Calculated properties

the reaction Ru(acac)3* + O* → Ru(CH3C(O)CHC(CH2)O)(acac)2* + OH* on Ru(10-15) precovered with 5.9 O per nm², 1.69 nm² cell, acac: acetylacetonate by r²SCAN+rVV10//rev-vdW-DF2 (remark: the same calculation in rev-vdW-DF2 missed its lab check on clean surfaces' barriers; the layer rearranges into a higher form than its reference, and a lower one may exist; the search may have missed a lower arrangement of the layer; the clean surface's cell may differ in width) → coverage-induced shift of the transition-state energy from its clean-surface value, both relative to the gas phase 3.40 eV